Calculated properties

Calculations on RhCo5 in P-62m, no. 189 with r2SCAN+rVV10 yield a magnetic moment of 1.64 Bohr magnetons per atom.

Calculations on CoSnAl2 in Cmcm with DFT-LDA (remark: doubtful: it includes the strain energy of another functional's geometry) yield an E_f of -0.23 eV/atom.